Calculated properties

| Crystal | System | Method | Remark | Thermodynamic transition level ε(+1/0) relative to the valence band maximum of amorphous InGaZnO4 [eV] | EC − Et (+1/0, a-InGaZnO4) [eV] | Thermodynamic transition level ε(+1/0) relative to the valence band maximum of amorphous SiO2 [eV] | EC − Et (+1/0, a-SiO2) [eV] |
|---|---|---|---|---|---|---|---|
| O-vacancy defect near the interface of an amorphous SiO2 film on amorphous InGaZnO4 (model #2) | interface 1, depth 2.3 Å into a-InGaZnO4, CN(Ga) = 1, CN(In) = 1, CN(Zn) = 1 | HSE06 | one site in one model; a metastable level; the glass itself may hold the carrier; includes a wider rearrangement of the stack; this method missed its lab check | 2.01 | 0.61 | 3.47 | 4.00 |